DFT results

crystal; space group; method; density of states within about 0.2 eV of the Fermi level [states/eV per atom]; mean Fermi velocity [10⁵ m/s]
PtCu3; C2/m; PBEsol; 0.364; 6.655